First-principles data

When the ZrTaC2(010) surface (space group Pmmn, #59) (film 4.6 angstroms in thickness) is calculated with BLYP, the theoretical energy band gap is 0.00 eV.
We ran DFT-HSE06 on the Ti4CoAl3(010) surface (space group Cm, #8) (film 7.5 angstroms in thickness) and found that its theoretical energy band gap is 0.00 eV.
When BiSbOS2 (space group Cmc21, #36) is calculated with GW (G0W0 from r2SCAN), the theoretical energy band gap is 1.57 eV.
We ran HISS on the LaCrS3(001) surface (space group Pnma, #62) (film 19.4 angstroms in thickness) and found that its theoretical energy band gap is 1.23 eV.
We ran DFT-HSE06 on a (110) slab of Cu4Al (thickness ≈ 12 Å, indexed as {210} in the underlying cubic cell, Ni substituted for the outermost Cu) and found that its theoretical energy band gap is 0.00 eV.
When the ordered Sn0.75Ge0.25O2(010) surface (space group Immm, #71) (film 9.9 angstroms in thickness) is calculated with TASK, the theoretical energy band gap is 1.55 eV.
We ran rVV10+SOC on the Mg2Tl(10-10) surface (space group P-62m, #189) (film 21.1 angstroms in thickness) and found that its theoretical energy band gap is 0.00 eV.
We ran rev-vdW-DF2 on the WRh(100) surface (space group Pmma, #51) (film 6.6 angstroms in thickness) and found that its theoretical energy band gap is 0.00 eV. As measured, bulk WRh (phase not stated) has a band gap of 0 eV (a metal, no gap).
When ZrTiTa2Sn2Te12 (space group P1) is calculated with DFT-HSE06, the theoretical energy band gap is 0.00 eV.
We ran HSE06+D3(BJ) on a 2D form of HfZr2S3Se3 (space group Cm, #8) (1 monolayer) and found that its theoretical energy band gap is 1.50 eV.
We ran DFT-HSE06 on K2TiF5 (space group Immm, #71) and found that its theoretical energy band gap is 2.82 eV.
We ran HISS on NbSe2H (space group R3m) and found that its theoretical energy band gap is 2.24 eV.
We ran DFT-r2SCAN on the HfO2(100) surface (space group Pbcn, #60) (film 9.8 angstroms in thickness) and found that its theoretical energy band gap is 4.60 eV. As measured, HfO2 (phase not stated) has a band gap of 6.0 eV (gate dielectric).
When the CsSnSe3(100) surface (space group P-1, #2) (film 17.7 angstroms in thickness) is calculated with DFT-HSE06, the theoretical energy band gap is 2.13 eV.
When RbNa2P (space group Pmmn, #59) is calculated with DFT-HSE06, the theoretical energy band gap is 0.79 eV.
We ran DFT (LDA) on paramontroseite VO2 (space group Pnma) and found that its theoretical energy band gap is 0.00 eV. Experimentally, VO2 (phase not stated) has a band gap of 0.6 eV (insulating phase).